InGaZnO4 quenched into the amorphous state at 270 K ps⁻¹, Zn atom (bonded to 4 O; 4.00 Å from the defect) at an O vacancy holding one H (charge -1; as H on metal; the missing O was bonded to 1 In, 1 Ga and 2 Zn; nearest metals Ga at 1.9 Å, Zn at 2.4 Å, Zn at 2.5 Å, In at 2.9 Å and Ga at 3.4 Å)
functional: r2SCAN
remark: not checked against measurements; a learned potential made the glass; it may ionize in a larger cell; metals trap two of the electrons, and in HSE06 such forms are almost never as stable as charge +1; without the cell's charged background, about 0.2 eV higher per unit of positive charge; with the core hole its sign may differ
Zn 1s binding energy shift without final-state effects, relative to the Zn average in the defect-free film: -0.14 eV
change in the atom's initial-state Zn 1s binding energy on introducing the defect: 0.07 eV